δ-GaSe (P63mc), sheet, 1 layer / DFT (LDA) (remark: doubtful: it includes the strain energy of another functional's geometry) / formation energy -0.5 eV/atom